At the DFT (r2SCAN) level, YSc2Al (Immm) shows a shear modulus of 42 GPa and a Young's modulus of 101 GPa.
According to DFT (r2SCAN), Hf5Ge3B (No. 193) has a shear modulus of 103 GPa and a Young's modulus of 250 GPa.
According to DFT (r2SCAN), TlAlO2 (No. 227) has a shear modulus of 37 GPa and a Young's modulus of 101 GPa.
According to DFT (r2SCAN), CuNbO3F (No. 2) has a shear modulus of 45 GPa and a Young's modulus of 116 GPa.